First-principles data

Within r²SCAN-D4//ωB97X-D3(BJ), gaseous AlMe(dmae) (name: (2-dimethylaminoethoxo)(methyl)aluminium) (remark: not checked against measurements) is found to have a first vertical ionization energy of 6.10 eV, an adiabatic ionization energy (AIE) of 5.01 eV, an electron affinity (vertical) of -0.12 eV, an adiabatic electron affinity (EA_a) of 0.22 eV and a vertical detachment energy of the anion of 0.59 eV. a SrMoO$_{3}$/t-PbTiO$_{3}$ (P4mm)/SrMoO$_{3}$ (001) junction with MoO$_{2}$-terminated electrodes at zero bias (short circuit) (17 cation planes thick, ending in PbO, cubic perovskite SrMoO3 strained to fit the film, abrupt single-domain model, at the interface that the polarization points toward) was studied in r²SCAN+rVV10 (remark: not checked against measurements), where its O(film)–Mo(electrode) contacts per unit interface area equals 6.6 per nm², its smallest interatomic separation between film-side O and electrode-side Mo equals 2.09 angstrom, its avg. contact length, film O to electrode Mo equals 2.09 angstrom, its Pb(film)–Mo(electrode) contacts per unit interface area equals 26.6 per nm², its smallest interatomic separation between film-side Pb and electrode-side Mo equals 3.46 angstrom and its avg. contact length, film Pb to electrode Mo equals 3.46 angstrom. the reaction CH2CHCHCH* → CH2CHCHC* + H* on Ru(10-11) was studied in harmonic transition-state theory on r²SCAN+rVV10//rev-vdW-DF2 (remark: the same calculation in rev-vdW-DF2 missed its lab check on barriers), where its log10 k$_{f}$(200 °C) in s⁻¹ equals 11.6, its log10 k$_{f}$(300 °C) in s⁻¹ equals 11.9, its log10 k$_{f}$(400 °C) in s⁻¹ equals 12.0 and its log10(k$_{rev}$/s⁻¹) at 300 °C, per site at unit coverages equals 4.5. Within B2GP-PLYP-D3(BJ)//ωB97X-D3(BJ), the gas-phase dissociative electron attachment e⁻ + HfF4(NCMe) → HfF4⁻ + MeCN (NCMe: acetonitrile) (remark: not checked against measurements) is found to have a 0 K thermochemical limit for the reaction of 0.46 eV. An In atom (with a share of the trapped electrons; neighbours O at 2.11, 2.12, 2.17 and 2.20 Å; nearest metal Zn at 2.60 Å; 2.17 Å from the defect) at an O vacancy holding one H (charge -1; as H on metal; the missing O was bonded to 1 In, 1 Ga and 2 Zn; nearest metals Zn at 1.6 Å, In at 2.0 Å, In at 2.2 Å, Zn at 2.3 Å and Ga at 3.0 Å) in amorphous In-Ga-Zn oxide (In:Ga:Zn = 4:2:3) was studied in r²SCAN (remark: such values missed their lab check, which had only other elements; a learned potential made the glass; it may ionize in a larger cell; metals trap two of the electrons, and in HSE06 such forms are almost never as stable as charge +1), where its quadrupole coupling constant C_Q of ¹¹⁵In equals -187 MHz and its quadrupolar asymmetry parameter η$_{Q}$ equals 0.26. Ru on W's site in W in Im-3m was studied in GGA-PBEsol (remark: this method missed its lab check), where its relaxation volume equals -1.9 Å³, its biaxial strain coefficient of the formation energy, (110) plane, tensile strain positive equals 45 meV/% and its slope of defect formation energy vs. axial tensile strain, uniaxial stress in the [100] direction equals 17 meV/%. a neutral Y atom interacting with a neutral Os atom in vacuum (lowest-energy electronic solution found, classical scattering integral over the repulsive part of the pair potential, energy as E$_{CM}$) was studied in scalar-relativistic PBE0 (remark: not checked against measurements), where its diffusion cross-section Q⁽¹⁾ at E = 100 eV equals 4.77 Å², its diffusion cross-section Q⁽¹⁾ at E = 300 eV equals 3.23 Å², its diffusion cross-section Q⁽¹⁾ at E = 1000 eV equals 1.90 Å² and its diffusion cross-section Q⁽¹⁾ at E = 3000 eV equals 1.06 Å². Within r²SCAN, a freestanding 1.76 nm (11$\bar{2}$0) film of NTa in P$\bar{6}$m2, no. 187 (12-layer slab) (remark: this method missed its lab check on elements' work functions; magnetic here, unlike the bulk, perhaps spuriously) is found to have a work function Φ of 4.27 eV. Within ωB97X-D3(BJ), gaseous VO(OH)⁻ (quartet, anion of: hydroxooxovanadium) is found to have a minimum center–ligand bond length r(V–O) of 1.639 angstrom, a maximum V–O distance (central atom to ligand) of 1.903 angstrom and a θ_O-V-O of 141 degrees. Within GGA-PBEsol, layered hexagonal AlN co-doped with 25 cat% Zn and 8.33 cat% W, held flat (zero pressure, one Al$_{32}$Zn$_{12}$W$_{4}$N$_{48}$ SQS) (remark: not checked against measurements; an electronic state is unsure; a structure has almost no gap, so the k-mesh may be too coarse) is found to have a total energy relative to the wurtzite structure of 177.3 meV per formula unit. the Mo(HBr)(NH$_{2}$)Br$_{3}$ adsorbate on the mixed molybdenum/nitrogen termination of beta-Mo$_{2}$N(001) was studied in optB88-vdW//rev-vdW-DF2 (remark: the same calculation in rev-vdW-DF2 missed its lab check; some starts fell apart, so it may be short-lived), where its formation energy w.r.t. Mo(s) + HBr(g) + NH$_{3}$(g) + H$_{2}$(g) equals -6.92 eV. F on O's site in amorphous In-Zn oxide (In:Zn = 1:2) (at an O site originally bonded to Zn at 1.96 Å, Zn at 2.03 Å, In at 2.06 Å, In at 2.46 Å) was studied in r²SCAN (remark: a learned potential made the glass; not checked against measurements; one site in one model; in a larger cell the conduction band may take its electrons), where its charge-state transition level (+/-) under the CBM equals -0.92 eV.